First-principles data

Compound; Symmetry; Case; Theory; Remark; Result
wurtzite Ga0.75Sc0.25N with Y on 4.17% of the cation sites; -; stress-free, one quasi-random Ga34Sc12Y2N48 cell, lowest unconstrained path found for polarization reversal in 48 formula units; r²SCAN+rVV10; -; "volume per cation site at the transition state 24.91 Å3; c/a ratio at the transition state 1.576; computed Eg (at the transition state) 2.42 eV"
the reaction CF3C(O)O* → CF3* + CO2* on Ir(211); -; -; r²SCAN+rVV10//rev-vdW-DF2; the same calculation in rev-vdW-DF2 missed its lab check; forward activation barrier from the adsorbed reactant 2.19 eV
SiBCN glass (H atomic fraction 8%, model stoichiometry Si28B24N54C8H10); -; one CO2 molecule, at one cell's lowest site, centred 2.62 Å from the nearest atom of the undisturbed glass, closest contact O to H 2.07 Å, at rest; r²SCAN+rVV10; "the glass is a bond-switching model; for the intact gas, which may also react with the glass"; "highest harmonic eigenfrequency of the guest with the glass immobilised 2410 1/cm; guest harm. vib. freq. (2nd highest, glass fixed) 1350 1/cm; ω_harm of the guest (3rd highest mode, fixed host) 620 1/cm; 4th highest harmonic eigenfrequency of the guest with the glass immobilised 580 1/cm; 5th highest harmonic eigenfrequency of the guest with the glass immobilised 170 1/cm; 6th highest harmonic eigenfrequency of the guest with the glass immobilised 160 1/cm"
Al3Ta; No. 139; tantalum vacancy defect, D022 structure; PBEsol + defect scattering theory; "not checked against measurements; only the initial slope, as a whole at.% may add far less; spin-orbit coupling would change it"; direction-averaged residual resistivity per atomic percent in the dilute limit 73.4 μΩ cm per at.%
(0001) surface of ruthenium carrying 4.0 Cl per nm² on the terrace; -; etch step *RuO2 + *Cl → RuO2Cl(g) (the Ru is an adatom, and takes Cl from the terrace), 1.01 nm² cell; r²SCAN+rVV10; not checked against measurements; "energy of reaction to the adsorbed products, desorption energy not included 0.60 eV; reaction energy to the adsorbed product in its lowest form found 0.46 eV"
gaseous RuO(OH)2⁻; -; anion of: dihydroxooxoruthenium; ωB97M-V//ωB97X-D3(BJ); -; lowest-energy spin multiplicity 2
substitutional fluorine impurity (F_O) in amorphous In-Ga-Zn-O of composition In:Ga:Zn = 5:1:6; -; at an O site originally bonded to Ga at 1.90 Å, Zn at 1.97 Å, In at 2.11 Å, Zn at 2.12 Å, Fermi level at the conduction band minimum, against ½F2 and ½O2; HSE06; "a learned potential made the glass; not checked against measurements; one site in one model; includes a lasting rearrangement of the glass"; formation energy in charge state -1 1.15 eV
otherwise bare Si(001)-2×1; -; band of the symmetric Si-H stretch of SiH2 bonded to Ge and Si (one mode per cell) at the reacting site before the step SiH2* → SiH* + H* (bridging neighbouring atoms of two dimers in one row (Si and Ge)), 2.4 nm² cell; PBEsol; not checked against measurements; per-cell infrared absorption intensity for light polarized normal to the surface 27 km/mol
amorphous In-Ga-Zn oxide (In:Ga:Zn = 5:1:3); -; O atom (bonded to 3 In and 1 Zn at 1.97 to 2.52 Å), defect-free, quenched sample 1; r²SCAN with semicore states; "such values missed their lab check; a learned potential made the glass"; C_Q (e²qQ/h) of ¹⁷O 3.96 MHz
H2SO4-induced splitting of Si(OH)2F-OSiH3 (SiO2 model cluster) at its Si–O bond under aqueous conditions; -; 3 further explicit waters, etchant at 1 mol/L, its parts already together, associative path; ωB97M-V/C-PCM//B3LYP-D4; this method missed its lab check; "maximum Gibbs energy rise from the reactants or any minimum to a later transition state at 25 °C 76.1 kJ/mol; log10 of the pseudo-first-order Eyring rate constant per bond in s⁻¹ at 25 °C and 1 mol/L preassociated etchant -0.5"
unmodified (-111) face of monoclinic-phase HfO2; -; reaction Hf* + WCl6(g) → [1 W in Hf's place, with 2 Cl adsorbed]* + HfCl4(g) at a top Hf atom (originally bonded to 6 O), 1.31 nm² cell; RPBE//r²SCAN+rVV10; not checked against measurements; reaction energy of the conversion -1.41 eV
amorphous phase of In-Ga-Zn-O with 1:3:6 cation stoichiometry; -; "Zn atom (bonded to 5 O; 3.66 Å from the defect) at interstitial H (charge -1; as H on metal; nearest metals Zn at 1.7 Å, Zn at 1.7 Å, Ga at 2.6 Å, Zn at 2.7 Å and Ga at 3.0 Å)"; HSE06 on r²SCAN geometries; "such values missed their lab check; a learned potential made the glass; usually not the lowest form at this charge"; ⁶⁷Zn NMR quadrupolar coupling parameter C_Q -21.5 MHz
D011 Al3Ni; -; r2SCAN structure, axes c < a < b; r²SCAN + Boltzmann transport with a constant mean free path; not checked against measurements; "three-axis average of the transverse orbital MR at a field-mean free path product of 100 T nm 2.6 %; three-axis average of the transverse orbital MR at a field-mean free path product of 1000 T nm 57 %; orbital Δρ/ρ (B ∥ I, three-axis average, Bℓ = 100 T nm) 1.7 %; orbital Δρ/ρ (B ∥ I, three-axis average, Bℓ = 1000 T nm) 26 %"
β-Si3N4(0001) with 6.0 NH2 and 6.0 NH per nm², after adsorbing 2.7 HCl per nm²; -; 1.50 nm² cell; r²SCAN+rVV10; -; number of back bonds broken in the simulation cell 0.0
AlAs; -; carbon-on-arsenic substitution, charge -1, no free-carrier scattering; HSE06 (partly with r²SCAN force constants) + T-matrix and Boltzmann transport; "the same calculation in r2SCAN missed its lab check on dopants that give free carriers; the defect's scattering is probably a little low"; "lattice thermal conductivity κL (300 K, 1e17 defects/cm³) 99.9 W/(m·K); phononic thermal conductivity at 300 K with 1 × 10¹⁸ defects per cubic centimeter 98.0 W/(m·K); κ_lat(300 K) at a defect concentration of 1×10¹⁹ cm⁻³ 84.3 W/(m·K); lattice thermal conductivity κL (300 K, 1e20 defects/cm³) 47.3 W/(m·K); 300 K lattice thermal conductivity at a defect density of 1E21 cm-3 17.8 W/(m·K)"
gas-phase ligand exchange ScCp2Cl + AlH3 → ScHCp2 + AlH2Cl; -; -; collision-limit rate theory on ωB97M-V//ωB97X-D3(BJ); "not checked against measurements; no saddle was found, and the real rate may be far lower; the pair may be trapped as a complex"; "log10 of an upper limit on the rate constant (cm³ molecule⁻¹ s⁻¹) at 100 °C in the high-pressure limit -15.9; log10 of an upper limit on the rate constant (cm³ molecule⁻¹ s⁻¹) at 200 °C in the high-pressure limit -14.3; log10 of an upper limit on the rate constant (cm³ molecule⁻¹ s⁻¹) at 300 °C in the high-pressure limit -13.3; log10 of an upper limit on the rate constant (cm³ molecule⁻¹ s⁻¹) at 400 °C in the high-pressure limit -12.6"